We ran GGA-PBEsol on Ca4GeTe2S3 (C2, no. 5) (-2.4% uniaxial strain along [100], other dimensions held) and found that its strain energy E_s is 4.921 meV atom⁻¹ and its uniaxial tensile stress (negative in compression) is -2.644 GPa.

When CsAs4N3O6 (P6/mmm, no. 191) (+5.4% shear strain between [1-100] and [11-20]) is calculated with r²SCAN, the strain energy E_s is 6.746 meV atom⁻¹ and the shear stress is 2.267 GPa.

When InBi2O4F (C2/m, no. 12) (+1.6% biaxial strain in the (001) plane) is calculated with MACE-MPA-0 (machine-learned potential), the strain energy E_s is 3.601 meV atom⁻¹ and the direction-averaged in-plane stress σ_ip (positive for tension) is 2.384 GPa.

We ran PET-MAD-S 1.6 (machine-learned potential) on ZnAuSr2 (P2_1/m, no. 11) (-1.5% biaxial strain in the (001) plane) and found that its strain energy E_s is 2.100 meV atom⁻¹ and its direction-averaged in-plane stress σ_ip (positive for tension) is -0.625 GPa.

When Cd4Mg3S2Se5 (R3m) (+1.2% biaxial strain in the (11-20) plane) is calculated with SevenNet-l3i5+D3(BJ) (machine-learned potential), the strain energy E_s is 2.234 meV atom⁻¹ and the direction-averaged in-plane stress σ_ip (positive for tension) is 1.432 GPa.

We ran GGA-PBEsol on Pb3CaGe2O8 (C2, no. 5) (-1% uniaxial strain along [010]) and found that its strain energy E_s is 0.523 meV atom⁻¹ and its uniaxial tensile stress (negative in compression) is -1.124 GPa.

We ran PET-OMat-S (machine-learned potential) on Mo3W (P2/m, no. 10) (+1.5% uniaxial strain along [001], other dimensions held) and found that its strain energy E_s is 4.633 meV atom⁻¹ and its uniaxial tensile stress (negative in compression) is 6.105 GPa.

We ran rMS-RPBEl on PtPd2Au (P4/mmm) (+1% biaxial strain in the (001) plane) (remark: doubtful) and found that its strain energy E_s is 1.262 meV atom⁻¹.